First-principles data

## rhombohedral NiLa₂MnO₆
DFT (r2SCAN) results
bulk modulus B0: 182 GPa

## Cu₂MnSnS₄ (#42)
hybrid DFT (HSE06) results
formation energy per atom: -0.65 eV/atom